DFT results

Q: What does r²SCAN+rVV10 give for the reaction W-O + HBr → W-Br + H-O of one molecule with one W-O bond in WO3 (amorphous) (pristine network before the molecule arrives, at one representative 1.91 Å bond from the attacked W in its WO5 unit to the leaving O, which bridges 2 W at 108°) (remark: a learned potential made the glass; its cells are open ones, with large voids)?
A: The Bader charge on the attacked W atom is 2.99 e and the leaving O Bader charge is -1.05 e.